{"compound": "fluorinated α-Al2O3(0001), with 15.3 bridging F per nm²", "system": "recoil ejection of O from the surface, kick 25° from the outward normal at a random open azimuth to the O atom, which has 4 O-Al bonds to the surface and lies 2.07 Å below the highest atom, 1.37 nm² cell at 0 K, one trajectory after a recoil of 20.51 eV", "method": "r2SCAN molecular dynamics", "O kinetic energy perpendicular to the surface at 4.08 fs [eV]": 14.38, "O kinetic energy perpendicular to the surface at 8.01 fs [eV]": 9.02, "O kinetic energy perpendicular to the surface at 14.11 fs [eV]": 3.20, "O kinetic energy perpendicular to the surface at 23.73 fs [eV]": 1.56, "O kinetic energy perpendicular to the surface at 37.56 fs [eV]": 1.10, "O kinetic energy perpendicular to the surface at 51.92 fs [eV]": 0.96}